DFT results

According to LDA, the (010) surface of monoclinic LiBO2 (10.9 Å thick film) has an electron affinity of 1.42 eV. According to r2SCAN, EuZn2P2 in P-3m1 (remark: doubtful) has a DOS within ~0.4 eV of E_F of 0.386 states/eV per atom and a near-E_F spin polarization of 79.15 %. At the r2SCAN level, the (110) surface of 3C-SiC (15.4-Å-thick slab passivated with hydrogen) shows an E_vac − E_VBM of 5.28 eV. According to PBEsol, zinc replacing copper (ZnCu) (site 1 of 2) in Cu3AsSe4 in I-42m (site fraction 1/12) has an a of 5.563 Å, a lattice parameter c of 11.02 Å, a mean dopant-site bond length (CN = 4) of 2.441 Å and a change in cell volume per atom of 1.146 %. When MnS (amorphous) is measured, the formation enthalpy is -51.1 kcal/mol (298 K, precipitated, pink). According to PET-OMat-S (machine-learned potential), MnS in Fm-3m has a formation enthalpy of -0.53 eV per atom. According to LDA, a two-dimensional (2D) nanosheet of Ga4N3Cl3 in Cm (layer number N = 1) (remark: doubtful) has an E_vac − E_VBM of 6.90 eV. According to PBE, a two-dimensional (2D) nanosheet of HfPt3S3Te4Se (remark: doubtful: it includes the strain energy of another functional's geometry) has an alloy formation energy referenced to the corresponding HfPt3S3Se5 and HfPt3S3Te5 sheets of 9.189 meV/atom. At the PBE level, the (100) surface of ordered Mg0.75Zn0.25O in I4/mmm (10.7 Å thick film) shows an electron affinity of 2.48 eV.